{"compound": "single Sb adatom at an A step (with a square microfacet) of Re(0001)", "method": "r2SCAN+rVV10", "nearest-neighbour distance to Re at the foot of the step [Å]": 2.81, "q_Bader at the step foot [e]": -0.10, "magnitude of the Hirshfeld spin moment at the step's foot [Bohr magnetons]": 0.00}